BN5Si3 (P63/mmc, No. 194)
functional: r²SCAN
volume: 9.7 A^3/atom

BaCo2N2Sn (Pmmn, No. 59)
functional: r²SCAN
total magnetic moment per atom: 0.00 μ_B/atom

Ba3Hf6O17Sb2Sr4V2 (I4/mmm, No. 139)
functional: r²SCAN
largest atomic magnetic moment: 2.18 μ_B
magnetisation μ0M: 0.00 T
magnitude of the spin polarization at the Fermi level: 0.00 %
energy by which FM order is favored over the best competing order: -257.8 meV per magnetic atom

Fe4HfSi2 (Pnnm, No. 58), element: Fe
functional: r²SCAN
maximum isomer shift difference Δδ between ⁵⁷Fe sites: 0.09 mm/s
⁵⁷Fe Mössbauer quadrupole splitting ΔEQ: 0.53 mm/s

Ag2F4Sr (P4/nmm, No. 129)
functional: r2SCAN+rVV10
theoretical density: 6.26 g/cm³
E_hull (compound itself excluded from the hull): 22 meV/atom
atomisation energy per atom: 4.16 eV/atom

Ba3Bi2O7 (I4/mmm)
functional: r²SCAN
shear modulus of elasticity: 52 GPa
Young's modulus E: 133 GPa

LaTiSbS6 (P-1)
functional: r2SCAN+rVV10
theoretical density: 4.01 g/cm³
E_hull (compound itself excluded from the hull): 85 meV/atom
atomisation energy per atom: 4.62 eV/atom

MnNb6Pd (Pm-3, No. 200)
functional: r²SCAN
volume: 17.2 A^3/atom

AsO6Sc3 (P3, No. 143)
functional: r2SCAN+rVV10
calculated energy gap: 2.00 eV

BeCN2 (P21/c, No. 14)
functional: r²SCAN
formation energy per atom: -0.59 eV/atom

CrLaNbO7 (P21/c, No. 14), no spin
functional: r2SCAN+rVV10
volume: 15.2 A^3/atom

Ti4CrGa3 (I4/mcm)
functional: r²SCAN
theoretical density: 5.93 g/cm³
E_hull (compound itself excluded from the hull): 0 meV/atom
atomisation energy per atom: 4.29 eV/atom
density of states at the Fermi level: 0.50 per eV per atom